Computed values

* ScAl (space group Pm$\bar{3}$m), Fe impurity, rich limits from the elemental reference phases or the onset of spontaneous vacancy formation, neglecting secondary compound phases: RPBE on r2SCAN geometries (remark: the same calculation in r2SCAN missed its lab check; may not be converged with the cell's size; this route is in doubt) activation energy for Sc-vacancy-mediated diffusion at equilibrium under Sc-rich conditions, referenced to the most stable site 3.75 eV, activation energy for Sc-vacancy-mediated diffusion at equilibrium under Al-rich conditions, referenced to the most stable site 1.24 eV